First-principles data

* rutile (TiO2), Ir_Ti defect, charge +2, spin 3/2, about D2h symmetry, nucleus: Ti with 6 O at 1.93 to 2.06 Å, 3.63 Å from the atom with the most spin, mean of 4 alike: PBEsol on HSE06 geometries (remark: not checked against measurements) quadrupole coupling eQVzz/h of ⁴⁷Ti -19.3 MHz
* tetragonal SrTiO3 [I4/mcm], Au_Ti defect, charge -2, spin 1/2, about C1 symmetry, nucleus: Ti with 6 O at 1.84 to 2.09 Å, 3.92 Å from the atom with the most spin: HSE06 (remark: not checked against measurements; this charge is never the stable one; some of the distortion may be the host's own) quadrupole coupling eQVzz/h of ⁴⁷Ti -27.9 MHz, field-gradient asymmetry η 0.44
* wurtzite AlN [P63mc], Mg_Al-Ti_Al, charge -1, spin 1/2, about Cs symmetry, nucleus: Ti with 4 N at 1.90 to 2.09 Å, part of the defect and with the most spin: r2SCAN on HSE06 geometries (remark: not checked against measurements) quadrupole coupling eQVzz/h of ⁴⁷Ti 26.5 MHz
* HfO2 [Pca21], Si_Hf-Ti_Hf, charge +1, spin 1/2, about C1 symmetry, nucleus: Ti with 6 O at 1.84 to 2.24 Å, part of the defect, 5.13 Å from the atom with the most spin: DD-PBE0 on HSE06 geometries (remark: not checked against measurements; a lower, rearranged state exists; the electron may be partly the host's own) quadrupole coupling eQVzz/h of ⁴⁷Ti 24.5 MHz
* 4H-SiC [P63mc], Be_Si-Ti_Si, 4H polytype, charge -1, spin 1/2, on the hexagonal site of Si and the quasi-cubic site of Si, about C1 symmetry, nucleus: Ti with 4 C at 1.95 to 2.06 Å, part of the defect, 4.42 Å from the atom with the most spin: r2SCAN on HSE06 geometries (remark: not checked against measurements) quadrupole coupling eQVzz/h of ⁴⁷Ti 22.0 MHz
* monoclinic ZrO2, Ti_Zr-F_i, charge -2, spin 1/2, about C1 symmetry, nucleus: Ti with 7 O at 1.97 to 2.44 Å, part of the defect and with the most spin: PBEsol on HSE06 geometries (remark: not checked against measurements) quadrupole coupling eQVzz/h of ⁴⁷Ti 26.6 MHz